DFT results

AuAgPt₃ in Cm, no. 8 was studied in PET-OMAD-S (machine-learned potential), where its heat of formation equals 0.01 eV per atom.
KLuO2 in P63/mmc was studied in HSE, where its V/N equals 15.4 A^3/atom.
MgGeNb₂O₈ in Cm, no. 8 was studied in HSE, where its theoretical widest band gap in the vicinity of the Fermi level equals 4.872 eV and its theoretical ε(lowest unoccupied) − ε(highest occupied) equals 4.872 eV.
Lead incorporated on the indium sublattice (Pb_In) in tetragonal silver indium sulfide (1 in 8) was studied in r²SCAN, where its substitution energy equals 1.59 eV.
Within r2SCAN+SOC, the (010) surface of Sn₂Pd₂La in C2/m, no. 12 (10.2 Å film) is found to have an average DOS within approximately ±0.2 eV of the Fermi level of 0.558 states/eV per atom.
The (010) surface of CdZnS2 in Pmc21 (6.9 Å film) was studied in HSE, where its γ_surf equals 0.39 J m-2.
The (110) surface of GaPtV in I4mm, no. 107 (9.8 Å film) was studied in HSEsol (remark: doubtful: it includes the strain energy of another functional's geometry), where its γ_surf equals 2.09 J m-2.
Zinc incorporated on the chromium sublattice (Zn_Cr) (site 1 of 2) in Cr₂VScO₆ in R3, no. 146 (1 in 8) was studied in r2SCAN+rVV10 (remark: doubtful), where its theoretical widest band gap in the vicinity of the Fermi level equals 0.586 eV.